## amorphous In-Zn-O with In:Zn = 1:2, O atom (bonded to 2 In and 3 Zn at 1.97 to 2.53 Å), pristine, quenched model 7
HSE06 on r²SCAN geometries results
remark: such values missed their lab check; a learned potential made the glass
oxygen-17 quadrupolar coupling C_Q: -2.53 MHz

## non-crystalline In–Ga–Zn oxide with [In]:[Ga]:[Zn] = 1:4:1, O atom (of a hydroxyl; neighbours Ga at 1.90 Å (which has 4 O), Ga at 2.05 Å (5 O); H at 0.984 Å; 0.98 Å from the defect) at interstitial H (charge +1; as a hydroxyl; nearest metals Ga at 2.4 Å, Ga at 2.4 Å, Ga at 2.8 Å, Zn at 3.0 Å and Ga at 3.1 Å)
LAK on r²SCAN geometries results
remark: such values missed their lab check; a learned potential made the glass
oxygen-17 quadrupolar coupling C_Q: -5.75 MHz
quadrupole asymmetry parameter η: 0.66

## non-crystalline In–Ga–Zn oxide with [In]:[Ga]:[Zn] = 10:1:1, O atom (bonded to 2 In and 1 Zn; to 3 In and 1 Zn without the defect; 3.90 Å from the defect) at an O vacancy holding one H (charge +1; as H on metal; the missing O was bonded to 3 In and 1 Zn; nearest metals In at 2.2 Å, In at 2.3 Å, Zn at 2.7 Å, In at 2.7 Å and Zn at 3.6 Å)
HSE06 on r²SCAN geometries results
remark: such values missed their lab check; a learned potential made the glass
oxygen-17 quadrupolar coupling C_Q: 4.05 MHz

## non-crystalline In–Ga–Zn oxide with [In]:[Ga]:[Zn] = 2:3:1, O atom (bonded to 3 In at 2.05 to 2.17 Å), pristine, quenched model 8
HSE06 on r²SCAN geometries results
remark: such values missed their lab check; a learned potential made the glass
oxygen-17 quadrupolar coupling C_Q: 6.02 MHz

## Ga2O3 in the amorphous state, O atom (bonded to 3 Ga; 2.96 Å from the defect) at interstitial H (charge -1; as a hydroxyl; nearest metals Ga at 2.3 Å, Ga at 2.5 Å, Ga at 2.7 Å, Ga at 2.8 Å and Ga at 3.0 Å)
HSE06 on r²SCAN geometries results
remark: such values missed their lab check; a learned potential made the glass; metals trap two of the electrons; includes a lasting rearrangement of the glass
oxygen-17 quadrupolar coupling C_Q: 5.73 MHz

## amorphous In-Ga-Zn oxide (In:Ga:Zn = 3:2:1), O atom (bonded to 3 In and 1 Zn; 3.24 Å from the defect) at an O vacancy holding one H (charge +1; as H on metal; the missing O was bonded to 2 In, 1 Ga and 1 Zn; nearest metals In at 2.0 Å, In at 2.1 Å, Ga at 2.7 Å, Zn at 2.9 Å and Zn at 3.0 Å)
LAK on r²SCAN geometries results
remark: such values missed their lab check; a learned potential made the glass; the sign means little, as η is near 1
oxygen-17 quadrupolar coupling C_Q: 2.97 MHz

## amorphous In-Ga-Zn oxide (In:Ga:Zn = 1:3:6), O atom (bonded to 4 Zn; 3.51 Å from the defect) at an O vacancy holding one H (charge -1; as H on metal; the missing O was bonded to 1 Ga and 3 Zn; nearest metals Zn at 1.5 Å, Ga at 1.7 Å, Zn at 2.0 Å, Zn at 2.3 Å and Ga at 3.5 Å)
HSE06 on r²SCAN geometries results
remark: such values missed their lab check; a learned potential made the glass; metals trap two of the electrons, and in HSE06 such forms are almost never as stable as charge +1
oxygen-17 quadrupolar coupling C_Q: 2.10 MHz

## amorphous Ga-Zn oxide (Ga:Zn = 1:2), O atom (neighbours Ga at 1.84 Å (which has 4 O), Zn at 1.92 Å (4 O), Zn at 2.15 Å (4 O), Zn at 2.32 Å (4 O); 2.53 Å from the defect) at an O vacancy holding one H (charge +1; as H on metal; the missing O was bonded to 4 Zn; nearest metals Zn at 1.7 Å, Zn at 2.0 Å, Zn at 2.2 Å, Zn at 2.7 Å and Zn at 3.2 Å)
HSE06 on r²SCAN geometries results
remark: such values missed their lab check; a learned potential made the glass; the sign means little, as η is near 1
oxygen-17 quadrupolar coupling C_Q: -2.86 MHz
quadrupole asymmetry parameter η: 0.98